{"formula": "InGaSe2", "case": "neutral In-on-Ga antisite in a sheet, calculated in a cell of 48 atoms", "xc": "r2SCAN", "remark": "doubtful", "VBM depth below vacuum [eV]": 5.52}
{"formula": "(100)-oriented yttrium orthoniobate surface", "sg": "P2_1", "case": "film thickness 15.6 Å", "xc": "PBE", "VBM depth below vacuum [eV]": 6.78}
{"formula": "(001)-oriented SnOS surface", "sg": "P2_13", "case": "film thickness 8.6 Å", "xc": "PBE", "VBM depth below vacuum [eV]": 6.00}
{"formula": "NaYF4", "case": "(11-20) film, about 8 Å thick ({110} on the underlying cubic axes), with Sc for the outermost Y", "xc": "LDA", "VBM depth below vacuum [eV]": 8.50}
{"formula": "(111)-oriented dipotassium sulfide surface", "sg": "Fm-3m", "case": "film thickness 12.9 Å", "xc": "LDA", "VBM depth below vacuum [eV]": 3.08}
{"formula": "InAl4P3As2", "sg": "Cm", "case": "(010) surface, 6.0 Å film", "xc": "PBE+D4", "VBM depth below vacuum [eV]": 5.52}
{"formula": "MoSSe", "sg": "P-3m1", "case": "ultrathin sheet, 2-layer stack", "xc": "LDA+SOC", "VBM depth below vacuum [eV]": 6.02}
{"formula": "GaAlS3", "sg": "C2/m", "case": "(001) surface, 6.9 Å film", "xc": "PBE", "VBM depth below vacuum [eV]": 6.65}
{"formula": "CsCl", "sg": "Pm-3m", "case": "(110) surface, 11.2 Å film", "expt.": "CsCl (Pm-3m): ionisation energy = 7.71 eV (photoelectric threshold)", "xc": "LDA", "VBM depth below vacuum [eV]": 5.67}
{"formula": "In2CS", "sg": "P3m1", "case": "(11-20) surface, 3.8 Å film", "xc": "PBEsol", "VBM depth below vacuum [eV]": 5.17}
{"formula": "Ga2SeS", "sg": "P6_3mc", "case": "ultrathin sheet, 2-layer stack", "xc": "HSE06@PBE", "remark": "doubtful", "VBM depth below vacuum [eV]": 5.91}
{"formula": "(100)-oriented In2AlAs3 surface", "sg": "I-4m2", "case": "film thickness 6.3 Å", "xc": "HSE06@PBE", "VBM depth below vacuum [eV]": 5.33}
{"formula": "Pb4Se3Te", "sg": "C2/m", "case": "(100) surface, 21.4 Å film", "xc": "revPBE", "VBM depth below vacuum [eV]": 4.91}
{"formula": "(100)-oriented potassium aluminium tetrafluoride surface", "sg": "I-4m2", "case": "film thickness 18.3 Å", "xc": "HSE06@PBE", "VBM depth below vacuum [eV]": 10.74}
{"formula": "(10-10)-oriented Pb6S5Se surface", "sg": "P-3m1", "case": "film thickness 3.7 Å", "xc": "PBE", "VBM depth below vacuum [eV]": 4.53}
{"formula": "(110)-oriented zinc-blende cadmium(II) sulfide surface", "case": "film thickness 10.3 Å", "expt.": "CdS (phase not stated): ionisation energy = 6.7 eV (single crystal, (110) face, 1x1 surface)", "xc": "PBE+D3", "VBM depth below vacuum [eV]": 5.84}
{"formula": "InGaSeTe", "sg": "R3m", "case": "ultrathin sheet, 2-layer stack", "xc": "LDA", "remark": "doubtful", "VBM depth below vacuum [eV]": 4.95}
{"formula": "(11-20)-oriented CdHgSeTe surface", "sg": "R3m", "case": "film thickness 4.5 Å", "xc": "PBEsol", "VBM depth below vacuum [eV]": 5.35}
{"formula": "alpha-MoO3", "sg": "Pnma", "case": "sheet, 2 layers", "expt.": "MoO3 (Pnma): ionisation energy = 9.5 eV", "xc": "vdW-DF-cx", "VBM depth below vacuum [eV]": 8.27}
{"formula": "(11-20)-oriented Al2NP surface", "sg": "P3m1", "case": "film thickness 7.0 Å", "xc": "PBE", "VBM depth below vacuum [eV]": 5.32}
{"formula": "(11-20)-oriented In2PAs surface", "sg": "R3m", "case": "film thickness 8.5 Å", "xc": "PBEsol+D3", "VBM depth below vacuum [eV]": 5.04}
{"formula": "WSSe", "sg": "R3m", "case": "sheet, 2 layers", "xc": "PBE+D3(BJ)", "remark": "doubtful", "VBM depth below vacuum [eV]": 4.35}
{"formula": "cotunnite (lead dichloride)", "sg": "Pnma", "case": "(010) slab, film thickness 4.5 Å", "xc": "WC", "VBM depth below vacuum [eV]": 7.27}
{"formula": "HfSSe", "case": "ultrathin sheet", "xc": "r2SCAN", "VBM depth below vacuum [eV]": 6.16}